Calculated properties

crystal & symmetry & case & method & superconducting transition temperature from anisotropic Eliashberg theory in r2SCAN, including any correction for spin-orbit coupling [K] \\
\hline
Zn$_{5}$Ba & P6/mmm & spin-orbit: if heavy & anisotropic Eliashberg theory in r2SCAN & 3.0 \\
LiAg2Ge & Fm-3m & spin-orbit: if heavy & anisotropic Eliashberg theory in r2SCAN & 0.7 \\